First-principles data

PET-MAD-S 1.6+D3(BJ) (machine-learned potential) predicts that LiGaS2 (I-42d) has a ΔHf of -1.3 eV atom⁻¹.
DFT-PBEsol predicts that tetragonal La₂MnPt₃As₄ (P-4m2) (spin-restricted) has an electronic DOS in a window of about ±0.4 eV centered on the Fermi energy of 0.655 states/eV per atom and an energy relative to the FM-initialized state of 454.6 meV per Mn atom.
DFT-PBEsol predicts that La2Fe2CoPtB4 (C222) has a volume per atom of 14 Å3/atom.
MS-PBEl gives Au2HPSe4 (P1) (remark: doubtful) an effective mass of electrons of 0.84 m_0.
DFT-PBEsol gives rhombohedral Au₄B (R-3m) a ΔHf of 0.3 eV atom⁻¹.
SCAN gives InAl3Te4 (P63mc) an onset energy of strong light absorption (abs. coeff. 10/μm) of 2.679 eV, a reflectance (589 nm) of 28.75 %, a refractive index at 589 nm of 3.312, a k (589 nm) of 0.034, a refractive index at 193 nm of 1.090 and a k (193 nm) of 2.425.
DFT (LDA) predicts that tetragonal Ba₂GaO₃Br (P4/nmm) has a computed smallest valence-to-conduction band gap at the same k-point of 1.877 eV.
DFT-HSE06 gives SrCaMg2Ag4 (Pmm2) (+2.4% biaxial strain in the (010) plane) an electronic DOS in a window of about ±0.2 eV centered on the Fermi energy of 0.406 states/eV per atom.
MACE-MPA-0 (machine-learned potential) predicts that rhombohedral Ti₆Mo₇ (R-3m) has a B0 of 161 GPa.
MS-B86bl predicts that tetragonal ZrSnSi₂O₈ (I-4) ((001) plane strained biaxially by +3%, remaining dimensions unchanged) (remark: doubtful) has a directionally averaged hole effective mass (harmonic mean) of 1.643 m_0.
DFT-r2SCAN predicts that tetragonal SrLaScO₄ (I4mm) (remark: doubtful: two programs disagree under PBEsol) has a directionally averaged hole effective mass (harmonic mean) of 1.842 m_0.
v2-sregTM gives trigonal TiRu₂MoN₄ (P3m1) an electronic DOS in a window of about ±0.2 eV centered on the Fermi energy of 0.700 states/eV per atom.
TPSS predicts that trigonal Ta₂WS₂Se₄ (P3m1) (remark: doubtful: it includes the strain energy of another functional's geometry) has a ΔHf of -0.8 eV atom⁻¹.
DFT-PBEsol gives monoclinic Co₂PdPtNi₈ (C2/m) a volume per atom of 11 Å3/atom.
DFT (LDA) gives C4H6 (C2/m) (-0.75% biaxial strain in the (001) plane) a strain energy per atom of 0.103 meV atom⁻¹ and a half-trace of the in-plane stress tensor (compression negative) of -0.294 GPa.
PET-OMAD-S (machine-learned potential) predicts that Y4Pt3Ga (Pmm2) (+2% biaxial strain in the (001) plane) has a volume per atom of 22 Å3/atom.
DFT-r2SCAN predicts that monoclinic CuGaTeS (Cc) (biaxial ε∥ = -1%, (001) plane) has a strain energy per atom of 1.250 meV atom⁻¹ and a half-trace of the in-plane stress tensor (compression negative) of -0.857 GPa.
DD-RSH-CAM predicts that triclinic C₁₀H₁₅N₃O₈ (P1) has a computed smallest valence-to-conduction band gap at the same k-point of 8.174 eV.
PET-OMat-S (machine-learned potential) predicts that orthorhombic Ba₂SnBi₂ (Cmc2₁) has a B0 of 23 GPa.
DFT (LDA) gives tetragonal InAg₂Sb (P4/mmm) a ΔHf of 0.2 eV atom⁻¹.
TM predicts that cubic Mo₄Cr₃WMn₄Si₄ (P-43m) has a computed band gap Eg of 0.0 eV.
DFT-r2SCAN predicts that tetragonal BaPtIrSi₂ (I-4m2) has a ΔHf of -0.9 eV atom⁻¹.
DFT-r2SCAN predicts that hexagonal YPt₂Sb (P6₃/mmc) has a ΔHf of -1.0 eV atom⁻¹.
DD-RSH-CAM predicts that triclinic C₅H₁₀N₂NiO₈ (P-1) (pressure: 4 GPa) has a maximum local spin moment of 1.826 μB.
rev-vdW-DF2 gives BiRuO3 (Pm-3m) an electronic DOS in a window of about ±0.2 eV centered on the Fermi energy of 0.761 states/eV per atom, a spin polarization around the Fermi energy of -40.52 % and a maximum local spin moment of 0.679 μB.
DFT-PBEsol predicts that tetragonal YPdSn₂ (P4/nmm) has a computed band gap Eg of 0.0 eV.
r2SCAN+rVV10 gives hexagonal CdSnSSe (P6₃mc) a directionally averaged hole effective mass (harmonic mean) of 0.643 m_0 and an optical transition energy (median) of 3.870 eV.
TASK gives monoclinic Cu₂N₂C₂SO (Pm) (remark: doubtful) a directionally averaged hole effective mass (harmonic mean) of 1.107 m_0.
PET-MAD-S 1.6 (machine-learned potential) gives trigonal Zr₂Au₄Mg₃ (P-3m1) a volume per atom of 19 Å3/atom.
DFT-r2SCAN gives tetragonal Tl₂NbSCl₅ (I4mm) a directionally averaged hole effective mass (harmonic mean) of 0.784 m_0.
DFT-r2SCAN predicts that monoclinic NiSb₂Se₆ (C2/m) has an electronic DOS in a window of about ±0.2 eV centered on the Fermi energy of 0.423 states/eV per atom.
DFT-PBEsol gives hexagonal Y₃Ni₂MnAl₃ (P-62m) (↑↑↓) (remark: doubtful) an energy relative to the solution from a ferromagnetic initial guess of -19.06 meV per Mn atom.